## AlCrGeO₆ [P4₂nm]
r²SCAN+U results
E_form: -2.21 eV/atom

## SrB₂Se₄ [P2₁/c]
r²SCAN results
effective mass of holes at 6° to the c-axis: 0.52 mₑ
hole effective mass at 6° from the normal to the bc plane: 6.3 mₑ
effective hole mass parallel to b: 8.3 mₑ

## NiPt [P4/nmm]
r²SCAN results
bulk modulus B_0: 239 GPa

## Mn₅Fe(PO₄)₆ [P1]
r²SCAN+U results
stiffness coefficient c45: 1.1 GPa
stiffness coefficient c46: 14.1 GPa
stiffness coefficient c56: -7.6 GPa

## Ag₇PaSe₆ [R3]
r²SCAN results
mean Bader effective charge Q_B of Ag: 0.26 e
mean Bader effective charge Q_B of Pa: 2.10 e
mean Bader effective charge Q_B of Se: -0.66 e

## chalcopyrite In₀.₅Ga₀.₅Sb
r²SCAN+SOC results
spin splitting of the valence band: 0.00 meV
k-linear spin-splitting coefficient of the valence band: 0.06 eV Å
energy separation of the spin-split conduction bands: 0.00 meV
conduction-band spin-splitting constant α: 0.07 eV Å

## Sr₂H₂IBr [P4mm]
r²SCAN+rVV10 shifted to the HSE06 gap results
ordinary refractive index at 589 nm: 2.01
n_c(589 nm): 2.02

## La₂Ir₄Ga₃Ge [P4̄m2]
r²SCAN results
remark: metallic, and in good metals electrons carry most of the heat
Pugh's ductility index (B/G): 3.97
longitudinal speed of sound: 4.11 km/s
sound velocity v_T (shear mode): 1.79 km/s
average sound velocity: 2.02 km/s
Θ_D: 225 K
κ_L,min: 0.60 W/m-K

## HoHP₄O₁₂ [P2₁/c]
r²SCAN shifted to the HSE06 gap results
refractive index at 589 nm for light polarized along b: 1.58
refractive index at 589 nm for light polarized at 38° to a: 1.59
index of refraction at 589 nm for light polarized 27° from the c-axis: 1.60

## Sr₂MgAg₂ [C2/c]
r²SCAN results
ω_p: 3.64 eV
square root of the mean-square Fermi velocity: 5.25 ×10⁵ m/s
product of electrical resistivity ρ and carrier mean free path λ: 21.2 ×10⁻¹⁶ Ω m²
min. plasma freq.: 3.40 eV
largest principal value of ω_p: 4.06 eV
ρλ product along the best axis: 17.9 ×10⁻¹⁶ Ω m²

## Ce2(CN2)N2 [P-3m1]
r²SCAN results
basal-plane hole effective mass: 1.1 mₑ

## Ca₂Mg₂GeSi [P4mm]
r²SCAN results
bulk modulus B_0: 51 GPa

## Mg3CoBr8 [R-3m]
r²SCAN+U+rVV10 results
net spin moment: 0.00 μ_B/atom

## C10H6CuN4NiS4 [P42/mmc]
r²SCAN+rVV10 results
maximum local spin magnetic moment μ_spin within a sphere: 0.60 μ_B

## pyrite-type OsO₂
HSE results
calculated band gap: 0.00 eV

## KYBeF₆ [P2₁/m]
r²SCAN results
stiffness coefficient c11: 77.3 GPa
stiffness coefficient c12: 48.2 GPa
stiffness coefficient c13: 24.8 GPa
stiffness coefficient c22: 124 GPa
stiffness coefficient c23: 46.6 GPa
stiffness coefficient c33: 71.5 GPa